DFT results

A surface W atom (bonded to 10 W, and to 2 O and Ru of the adsorbate; 0.1 Å above the adsorbate-free surface's top heavy atom) beside reacted RuO4 (split into Ru (on W) and 4 × O (on W)) on clean W(110) surface (coverage = 0.88/nm2) was studied in PBEsol ΔSCF on r2SCAN+rVV10 geometries (remark: its lab check passed, but had no case like this; other products may be lower), where its W 4f7/2 core-electron binding energy (CEBE) from EF on a scale anchored to one measured line equals 31.84 eV and its tungsten 4f7/2 core-electron binding energy shift (ΔCEBE) from the same level in the substrate equals 0.45 eV.